DFT results

Compound, Space group, Theory, Crystallographic density Dx [g/cm³], Decomposition energy ΔEd (compound minus competing phases) [meV per atom], E_coh per atom [eV/atom]
RbCrSe, P4/nmm, r2SCAN+rVV10, 4.60, 190, 3.15